First-principles data

| compound | space group | method | permittivity at 633 nm (ε1) | permittivity at 633 nm (ε2) |
|---|---|---|---|---|
| YOsB4 (yttrium osmium boride) | Pbam | DFT (r2SCAN) | 9.6 | 11 |